First-principles data

r2SCAN+rVV10 gives BaSiO$_{3}$ (P2$_{1}$/c, #14) a calculated band-gap energy of 5.47 eV.
r2SCAN+rVV10 predicts that BiMg$_{2}$FeO$_{6}$ (R3, #146) has a calculated band-gap energy of 1.22 eV.
Measurements on LuRhO3 (Pnma) find a band gap of 2.2 eV. r2SCAN predicts that LuRhO$_{3}$ perovskite has a calculated band-gap energy of 1.37 eV.
G0W0 with spin-orbit coupling gives CdGeSbP (Cc) a calculated band-gap energy of 0.68 eV.
an optimally tuned hybrid with spin-orbit coupling gives PaTaO5 (C2/c) a calculated band-gap energy of 4.88 eV.
HSE06 gives Ba$_{2}$GaTe$_{4}$ (P2$_{1}$/c, #14) a calculated band-gap energy of 1.07 eV.
DD-r2SCANH with spin-orbit coupling predicts that Na2W2O7 (Cmc21) has a calculated band-gap energy of 4.37 eV.
G0W0 with spin-orbit coupling predicts that BiMoO$_{4}$ (P$\bar{1}$, #2) has a calculated band-gap energy of 2.33 eV.
HSE06 with spin-orbit coupling gives chalcopyrite MgSnSb$_{2}$ a calculated band-gap energy of 0.81 eV.
r2SCANh gives ordered AgMg$_{0.125}$Zn$_{1.875}$BO$_{4}$ (I$\bar{4}$, #82) a calculated band-gap energy of 1.89 eV.
HSE06 predicts that Tm$_{6}$ReO$_{12}$ (R$\bar{3}$, #148) (remark: 4f levels left out) has a calculated band-gap energy of 1.63 eV.
r2SCAN gives Ni$_{7}$ZnP$_{2}$ (I4/mmm, #139) a calculated band-gap energy of 0.00 eV.